Relaxed structures from a DFT study of Mn on Ge's site at the 90° Shockley partial in Ge (Fd-3m)

They can include metastable forms and reference structures, such as a clean host or a free molecule. Learned potentials proposed many of the starting structures, and made any amorphous part.

The defect in the dipole's cell (Ge575Mn, charge -1, net moment 4 μB), relaxed in r2SCAN:
576
Lattice="19.6666 -19.7399 -0.006 21.9507 19.7399 -0.0039 0 0 16.0607" pbc="T T T"
Ge 17.176 -13.565 0.041
Ge 24.103 -13.561 0.038
Ge 19.489 -12.742 0.033
Ge 26.37 -12.693 0.029
Ge 12.453 -10.283 0.03
Ge 14.793 -9.449 -0.005
Ge 10.13 -6.039 0.047
Ge 32.067 6.054 0.047
Ge 34.403 6.951 0.042
Ge 27.414 9.457 -0.004
Ge 29.754 10.292 0.028
Ge 15.816 12.72 0.006
Ge 22.705 12.746 0.031
Ge 18.087 13.578 0.027
Ge 25.018 13.567 0.043
Ge 21.932 -16.857 0.093
Ge 17.273 -16.028 0.08
Ge 7.798 -6.943 0.051
Ge 10.119 -3.516 0.069
Ge 33.161 -2.994 0.074
Ge 5.269 -2.868 0.109
Ge 36.912 2.873 0.085
Ge 9.04 3.027 0.115
Ge 32.074 3.534 0.064
Ge 4.535 3.726 0.097
Ge 17.973 16.033 0.069
Ge 24.912 16.029 0.084
Ge 20.249 16.868 0.081
Ge 39.564 -0.415 0.15
Ge 2.577 0.421 0.191
Ge 37.175 0.402 0.177
Ge 4.934 -0.409 0.263
Ge 32.699 -0.617 0.541
Ge 9.489 0.649 0.546
Ge 11.865 0.667 1.491
Ge 30.341 -0.655 1.55
Ge 16.455 -0.414 1.766
Ge 18.819 0.412 1.831
Ge 25.732 0.424 1.811
Ge 29.776 -10.228 1.939
Ge 32.087 -7.093 1.937
Ge 25.228 -6.993 1.946
Ge 20.663 -6.164 1.946
Ge 27.527 -6.191 1.924
Ge 27.587 -3.752 1.893
Ge 20.774 -3.702 1.908
Ge 13.731 -3.627 1.898
Ge 29.895 -3.041 1.877
Ge 16.136 -2.863 1.893
Ge 23.105 -2.862 1.901
Ge 23.384 -0.407 1.851
Ge 19.106 2.864 1.891
Ge 26.071 2.874 1.907
Ge 12.309 3.048 1.863
Ge 28.472 3.648 1.919
Ge 21.439 3.707 1.904
Ge 14.623 3.755 1.879
Ge 14.679 6.194 1.919
Ge 21.546 6.17 1.942
Ge 16.979 7.002 1.939
Ge 10.121 7.099 1.938
Ge 12.433 10.234 1.945
Ge 20.658 -13.566 2.046
Ge 15.991 -12.746 2.044
Ge 22.951 -12.735 2.038
Ge 15.969 -10.273 2.007
Ge 22.915 -10.279 1.994
Ge 18.298 -9.455 1.995
Ge 11.288 -9.42 2.04
Ge 25.206 -9.438 1.983
Ge 18.333 -6.99 1.954
Ge 11.303 -6.91 2.042
Ge 34.354 -6.235 2.026
Ge 13.663 -6.113 1.957
Ge 28.542 6.131 1.968
Ge 7.85 6.254 2.048
Ge 30.902 6.929 2.042
Ge 23.877 6.995 1.954
Ge 30.917 9.437 2.041
Ge 16.994 9.45 1.974
Ge 23.907 9.461 1.993
Ge 19.287 10.289 1.989
Ge 26.236 10.28 2.008
Ge 19.241 12.746 2.028
Ge 26.209 12.754 2.044
Ge 21.536 13.574 2.041
Ge 18.469 -16.851 2.093
Ge 20.762 -16.023 2.09
Ge 13.666 -13.587 2.059
Ge 6.584 -6.143 2.063
Ge 34.284 -3.801 2.074
Ge 6.503 -3.669 2.102
Ge 36.509 -2.881 2.094
Ge 8.823 -2.767 2.115
Ge 33.375 2.779 2.106
Ge 5.687 2.895 2.115
Ge 35.695 3.678 2.087
Ge 7.909 3.823 2.11
Ge 21.422 16.032 2.083
Ge 23.716 16.857 2.096
Ge 1.445 -0.419 2.18
Ge 40.701 0.421 2.156
Ge 36.143 -0.428 2.261
Ge 6.05 0.444 2.291
Ge 8.429 -0.325 2.482
Ge 33.764 0.337 2.476
Ge 12.934 -0.31 3.575
Ge 29.283 0.317 3.624
Ge 26.884 -0.416 3.776
Ge 15.335 0.425 3.75
Ge 28.63 -9.446 3.949
Ge 28.632 -7.027 3.935
Ge 30.947 -6.322 3.933
Ge 24.117 -6.148 3.949
Ge 30.948 -3.921 3.904
Ge 17.283 -3.698 3.909
Ge 24.221 -3.689 3.911
Ge 19.643 -2.874 3.911
Ge 26.539 -2.864 3.891
Ge 12.56 -2.759 3.897
Ge 19.928 -0.419 3.854
Ge 22.278 0.428 3.865
Ge 29.65 2.772 3.91
Ge 15.674 2.871 3.878
Ge 22.567 2.883 3.914
Ge 17.994 3.695 3.901
Ge 24.927 3.708 3.921
Ge 11.258 3.931 3.897
Ge 18.094 6.155 3.94
Ge 11.263 6.332 3.933
Ge 13.579 7.035 3.933
Ge 19.495 -12.737 4.048
Ge 26.371 -12.691 4.043
Ge 12.454 -10.28 4.046
Ge 19.463 -10.275 4.007
Ge 26.34 -10.257 3.995
Ge 14.793 -9.447 4.011
Ge 21.774 -9.447 3.997
Ge 14.824 -6.963 3.97
Ge 21.806 -6.987 3.958
Ge 17.178 -6.164 3.956
Ge 25.029 6.175 3.962
Ge 20.405 6.994 3.954
Ge 27.382 6.978 3.979
Ge 13.579 9.453 3.953
Ge 20.432 9.456 3.992
Ge 27.411 9.462 4.015
Ge 15.868 10.269 3.99
Ge 22.743 10.283 4.005
Ge 29.75 10.299 4.045
Ge 15.831 12.704 4.034
Ge 22.705 12.746 4.043
Ge 18.099 13.571 4.046
Ge 21.933 -16.856 4.105
Ge 17.286 -16.02 4.096
Ge 17.183 -13.558 4.057
Ge 24.104 -13.56 4.052
Ge 7.796 -6.938 4.067
Ge 10.13 -6.037 4.062
Ge 10.118 -3.515 4.084
Ge 33.169 -3.017 4.109
Ge 5.269 -2.868 4.121
Ge 36.93 2.88 4.107
Ge 9.04 3.027 4.13
Ge 32.091 3.53 4.079
Ge 4.536 3.727 4.11
Ge 32.075 6.053 4.059
Ge 34.408 6.955 4.059
Ge 25.018 13.567 4.056
Ge 17.995 16.025 4.096
Ge 24.912 16.029 4.097
Ge 20.266 16.866 4.104
Ge 39.621 -0.412 4.189
Ge 2.576 0.421 4.193
Ge 37.266 0.419 4.241
Ge 4.933 -0.408 4.268
Ge 32.725 -0.641 4.557
Ge 9.486 0.649 4.562
Ge 11.863 0.666 5.506
Ge 30.363 -0.655 5.55
Ge 16.454 -0.414 5.787
Ge 25.782 0.419 5.814
Ge 27.533 -6.184 5.939
Ge 20.78 -3.699 5.922
Ge 27.595 -3.744 5.904
Ge 13.73 -3.626 5.914
Ge 29.908 -3.038 5.893
Ge 16.135 -2.862 5.911
Ge 23.113 -2.857 5.915
Ge 23.417 -0.405 5.86
Ge 18.816 0.415 5.856
Ge 19.103 2.868 5.91
Ge 26.085 2.871 5.92
Ge 12.308 3.047 5.879
Ge 28.488 3.637 5.929
Ge 21.438 3.708 5.926
Ge 14.621 3.754 5.894
Ge 14.679 6.193 5.936
Ge 15.972 -10.27 6.022
Ge 22.919 -10.275 6.009
Ge 29.777 -10.226 5.954
Ge 18.301 -9.452 6.01
Ge 25.21 -9.433 5.998
Ge 32.088 -7.088 5.952
Ge 18.336 -6.987 5.968
Ge 25.233 -6.988 5.96
Ge 20.667 -6.161 5.961
Ge 34.36 -6.245 6.045
Ge 13.663 -6.111 5.973
Ge 28.549 6.124 5.979
Ge 21.544 6.171 5.961
Ge 16.981 6.994 5.953
Ge 23.875 6.997 5.975
Ge 10.12 7.099 5.953
Ge 17 9.438 5.99
Ge 23.905 9.463 6.012
Ge 12.433 10.237 5.959
Ge 19.29 10.284 6.005
Ge 26.235 10.282 6.027
Ge 19.249 12.74 6.047
Ge 18.482 -16.846 6.111
Ge 20.771 -16.017 6.106
Ge 13.671 -13.584 6.075
Ge 20.664 -13.56 6.062
Ge 15.996 -12.743 6.06
Ge 22.956 -12.731 6.053
Ge 11.289 -9.417 6.055
Ge 11.303 -6.908 6.057
Ge 6.582 -6.14 6.08
Ge 34.298 -3.813 6.105
Ge 6.5 -3.666 6.117
Ge 36.521 -2.884 6.111
Ge 8.822 -2.766 6.13
Ge 33.386 2.775 6.121
Ge 5.684 2.895 6.13
Ge 35.704 3.68 6.105
Ge 7.907 3.823 6.125
Ge 7.849 6.254 6.063
Ge 30.906 6.931 6.053
Ge 30.918 9.439 6.051
Ge 26.207 12.756 6.061
Ge 21.543 13.57 6.058
Ge 21.433 16.026 6.103
Ge 23.724 16.857 6.114
Ge 1.479 -0.418 6.198
Ge 40.757 0.431 6.179
Ge 36.169 -0.428 6.278
Ge 6.04 0.442 6.306
Ge 8.423 -0.324 6.496
Ge 33.787 0.331 6.485
Ge 12.93 -0.311 7.591
Ge 29.333 0.319 7.656
Ge 26.924 -0.417 7.792
Ge 15.329 0.425 7.766
Ge 28.638 -7.023 7.949
Ge 30.963 -3.909 7.924
Ge 17.288 -3.695 7.924
Ge 24.23 -3.685 7.924
Ge 19.65 -2.871 7.926
Ge 26.55 -2.861 7.906
Ge 12.558 -2.76 7.912
Ge 19.949 -0.418 7.869
Ge 22.311 0.424 7.881
Ge 29.671 2.778 7.927
Ge 15.672 2.871 7.894
Ge 22.578 2.881 7.929
Ge 17.99 3.698 7.92
Ge 24.94 3.701 7.938
Ge 11.257 3.931 7.911
Ge 11.262 6.332 7.948
Ge 13.576 7.037 7.948
Ge 19.466 -10.271 8.022
Ge 26.342 -10.255 8.01
Ge 14.797 -9.443 8.026
Ge 21.777 -9.444 8.012
Ge 28.632 -9.442 7.964
Ge 14.827 -6.96 7.984
Ge 21.81 -6.983 7.972
Ge 30.953 -6.314 7.95
Ge 17.182 -6.162 7.971
Ge 24.121 -6.145 7.963
Ge 18.092 6.157 7.96
Ge 25.035 6.17 7.977
Ge 20.402 6.996 7.972
Ge 27.389 6.969 7.994
Ge 13.577 9.457 7.969
Ge 20.431 9.457 8.011
Ge 27.414 9.456 8.029
Ge 15.871 10.258 8.002
Ge 22.742 10.285 8.024
Ge 15.838 12.687 8.047
Ge 21.933 -16.855 8.124
Ge 17.293 -16.014 8.111
Ge 17.19 -13.554 8.072
Ge 24.104 -13.559 8.068
Ge 19.5 -12.733 8.063
Ge 26.371 -12.69 8.059
Ge 12.457 -10.276 8.06
Ge 7.795 -6.94 8.081
Ge 10.129 -6.037 8.077
Ge 10.117 -3.515 8.099
Ge 33.192 -3.02 8.135
Ge 5.269 -2.868 8.14
Ge 36.941 2.883 8.124
Ge 9.038 3.027 8.145
Ge 32.106 3.547 8.091
Ge 4.536 3.728 8.128
Ge 32.08 6.062 8.068
Ge 34.414 6.961 8.074
Ge 29.751 10.297 8.059
Ge 22.705 12.747 8.064
Ge 18.102 13.566 8.059
Ge 25.018 13.569 8.075
Ge 17.998 16.018 8.116
Ge 24.913 16.03 8.117
Ge 20.268 16.863 8.117
Ge 39.652 -0.411 8.186
Ge 2.577 0.422 8.223
Ge 37.318 0.425 8.237
Ge 4.933 -0.408 8.293
Ge 32.816 -0.632 8.599
Ge 9.482 0.649 8.577
Ge 11.86 0.666 9.522
Ge 30.442 -0.669 9.579
Ge 16.453 -0.413 9.797
Ge 25.834 0.412 9.845
Ge 20.787 -3.696 9.937
Ge 27.604 -3.747 9.915
Ge 13.731 -3.626 9.928
Ge 29.917 -3.043 9.92
Ge 16.136 -2.862 9.925
Ge 23.123 -2.856 9.931
Ge 23.449 -0.406 9.884
Ge 18.816 0.414 9.863
Ge 19.105 2.867 9.923
Ge 26.102 2.868 9.939
Ge 12.306 3.047 9.894
Ge 21.439 3.708 9.937
Ge 14.62 3.755 9.909
Ge 15.978 -10.262 10.037
Ge 22.918 -10.277 10.025
Ge 29.775 -10.227 9.969
Ge 18.306 -9.447 10.025
Ge 25.209 -9.435 10.013
Ge 32.084 -7.082 9.974
Ge 18.341 -6.983 9.983
Ge 25.234 -6.989 9.974
Ge 20.671 -6.158 9.976
Ge 27.533 -6.186 9.952
Ge 13.664 -6.111 9.987
Ge 28.505 3.628 9.951
Ge 28.556 6.118 9.996
Ge 14.678 6.194 9.951
Ge 21.545 6.171 9.975
Ge 16.978 7 9.973
Ge 23.876 6.996 9.987
Ge 10.119 7.099 9.968
Ge 16.996 9.446 10.013
Ge 23.906 9.462 10.026
Ge 12.428 10.243 9.975
Ge 19.287 10.288 10.023
Ge 26.236 10.281 10.04
Ge 18.474 -16.849 10.13
Ge 20.766 -16.02 10.124
Ge 13.684 -13.572 10.089
Ge 20.661 -13.563 10.078
Ge 16.003 -12.733 10.074
Ge 22.954 -12.733 10.07
Ge 11.29 -9.416 10.069
Ge 11.303 -6.907 10.072
Ge 34.366 -6.263 10.051
Ge 6.583 -6.143 10.095
Ge 34.282 -3.848 10.137
Ge 6.502 -3.668 10.134
Ge 36.501 -2.891 10.113
Ge 8.822 -2.767 10.147
Ge 33.422 2.753 10.092
Ge 5.685 2.895 10.147
Ge 35.708 3.698 10.115
Ge 7.907 3.823 10.141
Ge 7.849 6.254 10.078
Ge 30.91 6.932 10.065
Ge 30.92 9.439 10.065
Ge 19.244 12.743 10.067
Ge 26.208 12.755 10.076
Ge 21.538 13.573 10.076
Ge 21.428 16.031 10.122
Ge 23.72 16.858 10.133
Ge 1.46 -0.417 10.226
Ge 36.214 -0.424 10.238
Ge 40.726 0.424 10.212
Ge 6.044 0.443 10.326
Ge 8.425 -0.325 10.514
Ge 33.893 0.333 10.539
Ge 12.93 -0.31 11.605
Ge 29.442 0.292 11.728
Ge 26.985 -0.447 11.825
Ge 15.331 0.426 11.779
Ge 30.989 -3.896 11.949
Ge 17.287 -3.696 11.938
Ge 24.233 -3.689 11.94
Ge 19.649 -2.872 11.938
Ge 26.562 -2.882 11.928
Ge 12.559 -2.76 11.927
Ge 19.94 -0.418 11.876
Ge 22.297 0.426 11.88
Ge 29.703 2.768 11.946
Ge 15.672 2.872 11.908
Ge 22.576 2.881 11.94
Ge 17.991 3.697 11.933
Ge 24.939 3.703 11.945
Ge 11.257 3.932 11.927
Ge 19.463 -10.275 12.037
Ge 26.338 -10.259 12.026
Ge 14.797 -9.443 12.04
Ge 21.775 -9.448 12.027
Ge 28.626 -9.445 11.978
Ge 14.828 -6.96 12
Ge 21.81 -6.986 11.987
Ge 28.63 -7.028 11.964
Ge 30.935 -6.3 11.968
Ge 17.182 -6.162 11.985
Ge 24.122 -6.15 11.979
Ge 18.092 6.157 11.975
Ge 25.035 6.171 11.989
Ge 11.261 6.333 11.963
Ge 13.576 7.038 11.963
Ge 20.403 6.996 11.987
Ge 27.389 6.972 12.003
Ge 13.576 9.456 11.982
Ge 20.43 9.457 12.026
Ge 27.415 9.457 12.042
Ge 15.866 10.27 12.027
Ge 22.742 10.284 12.038
Ge 21.931 -16.857 12.14
Ge 17.277 -16.024 12.129
Ge 17.182 -13.561 12.088
Ge 24.102 -13.562 12.084
Ge 19.493 -12.738 12.08
Ge 26.369 -12.693 12.074
Ge 12.459 -10.274 12.075
Ge 7.797 -6.942 12.098
Ge 10.13 -6.038 12.093
Ge 10.118 -3.516 12.115
Ge 33.161 -2.851 12.052
Ge 36.921 2.869 12.135
Ge 32.134 3.543 12.075
Ge 4.535 3.726 12.143
Ge 32.087 6.059 12.074
Ge 34.414 6.965 12.084
Ge 29.753 10.294 12.074
Ge 15.825 12.704 12.074
Ge 22.705 12.747 12.078
Ge 18.091 13.577 12.077
Ge 25.018 13.568 12.089
Ge 17.983 16.031 12.123
Ge 24.912 16.03 12.132
Ge 20.257 16.866 12.136
Ge 5.269 -2.869 12.156
Ge 39.605 -0.413 12.23
Ge 2.576 0.421 12.24
Ge 9.039 3.027 12.16
Ge 4.932 -0.409 12.309
Ge 37.241 0.402 12.276
Mn 32.399 -0.481 12.372
Ge 9.485 0.649 12.593
Ge 11.863 0.667 13.537
Ge 30.387 -0.644 13.832
Ge 16.453 -0.414 13.811
Ge 25.797 0.413 13.824
Ge 27.595 -3.768 13.947
Ge 20.782 -3.701 13.949
Ge 13.731 -3.627 13.943
Ge 29.893 -3.038 13.938
Ge 16.136 -2.862 13.939
Ge 23.117 -2.861 13.942
Ge 23.424 -0.409 13.875
Ge 18.816 0.414 13.876
Ge 19.104 2.866 13.937
Ge 26.094 2.866 13.944
Ge 12.308 3.048 13.909
Ge 28.498 3.635 13.947
Ge 21.439 3.708 13.949
Ge 14.621 3.755 13.924
Ge 22.914 -10.282 14.041
Ge 29.774 -10.226 13.983
Ge 18.299 -9.455 14.04
Ge 25.204 -9.442 14.03
Ge 32.078 -7.088 13.975
Ge 18.336 -6.989 13.998
Ge 25.225 -6.999 13.993
Ge 20.667 -6.164 13.99
Ge 27.523 -6.2 13.973
Ge 13.664 -6.112 14.002
Ge 28.553 6.121 14.005
Ge 14.678 6.194 13.965
Ge 21.545 6.171 13.989
Ge 16.979 6.999 13.988
Ge 23.876 6.996 14
Ge 10.119 7.1 13.983
Ge 16.996 9.444 14.027
Ge 23.906 9.463 14.04
Ge 12.429 10.239 13.987
Ge 19.286 10.29 14.037
Ge 18.472 -16.85 14.143
Ge 20.763 -16.022 14.139
Ge 13.661 -13.591 14.101
Ge 20.659 -13.565 14.093
Ge 15.988 -12.748 14.089
Ge 22.951 -12.736 14.085
Ge 15.969 -10.273 14.052
Ge 11.289 -9.419 14.084
Ge 11.303 -6.909 14.088
Ge 34.332 -6.203 14.063
Ge 6.584 -6.143 14.11
Ge 34.237 -3.761 14.059
Ge 6.503 -3.669 14.149
Ge 36.478 -2.877 14.125
Ge 35.682 3.67 14.129
Ge 7.849 6.254 14.093
Ge 30.912 6.922 14.077
Ge 30.921 9.432 14.082
Ge 26.236 10.281 14.054
Ge 19.241 12.747 14.078
Ge 26.209 12.754 14.091
Ge 21.537 13.572 14.091
Ge 21.425 16.028 14.133
Ge 23.718 16.856 14.147
Ge 8.823 -2.767 14.162
Ge 1.459 -0.419 14.241
Ge 40.726 0.426 14.224
Ge 33.352 2.784 14.151
Ge 5.685 2.894 14.162
Ge 7.908 3.823 14.156
Ge 35.998 -0.441 14.251
Ge 6.045 0.443 14.34
Ge 33.523 0.317 14.419
Ge 8.427 -0.325 14.529
Ge 12.933 -0.311 15.62
Ge 29.183 0.331 15.739
Ge 15.333 0.425 15.794
Ge 26.531 -2.88 15.939
Ge 12.56 -2.76 15.942
Ge 19.939 -0.42 15.888
Ge 26.826 -0.428 15.853
Ge 22.297 0.424 15.892
Ge 15.673 2.871 15.923
Ge 17.992 3.696 15.948
Ge 11.258 3.932 15.942
Ge 26.339 -10.259 16.041
Ge 21.77 -9.452 16.043
Ge 28.629 -9.448 15.996
Ge 14.825 -6.964 16.015
Ge 21.802 -6.991 16.004
Ge 28.633 -7.031 15.983
Ge 30.948 -6.327 15.982
Ge 17.179 -6.165 16
Ge 24.111 -6.154 15.995
Ge 30.946 -3.927 15.956
Ge 17.285 -3.698 15.953
Ge 24.215 -3.696 15.959
Ge 19.647 -2.874 15.953
Ge 29.631 2.776 15.969
Ge 22.574 2.88 15.953
Ge 24.936 3.703 15.956
Ge 18.093 6.156 15.989
Ge 25.034 6.171 16.002
Ge 11.262 6.334 15.978
Ge 13.578 7.037 15.978
Ge 20.403 6.996 16
Ge 27.388 6.972 16.017
Ge 13.576 9.456 15.995
Ge 20.431 9.457 16.039
Ge 15.861 10.281 16.032
Ge 19.459 -10.28 16.053
Ge 22.743 10.284 16.052
